DFT results

cubic ReO3 in Pm-3m was studied in PBE (remark: without LO-TO splitting), where its ω$_{max}$(Γ) equals 682 cm-1.
Within PBE, rock-salt LaP in Fm-3m (remark: without LO-TO splitting) is found to have an ω$_{max}$(Γ) of 167 cm-1.
Sc$_{2}$LaS$_{4}$Br in No. 123 (under +4.5% shear between [001] and [100]) was studied in r²SCAN (remark: without LO-TO splitting), where its ω$_{max}$(Γ) equals 308 cm-1.
Within PET-MAD-S 1.6 (machine-learned potential), ordered BeS$_{0.8}$Te$_{0.2}$ in No. 119 (remark: without LO-TO splitting) is found to have an ω$_{max}$(Γ) of 634 cm-1.